Task: estimate the r²SCAN result for rhombohedral MgCu8In3 in R3m, No. 160.
Answer: E_f -0.08 eV atom⁻¹

Task: estimate the r2SCAN+U result for Sr3Mn2HfO9 in P-3m1.
Answer: E_f -2.93 eV atom⁻¹